Simulation summary

orthorhombic Al3InP2As2 [Fmm2]
functional: GW (G₀W₀@PBE)
computed band gap: 1.79 eV